{"compound": "intermetallic Zn₂Ga", "space_group": "I4/mmm, No. 139", "system": "In replacing Ga (InGa), sublattice concentration 1/9", "method": "r2SCAN+SOC", "DOS within ~0.4 eV of E_F [states/eV per atom]": 0.236}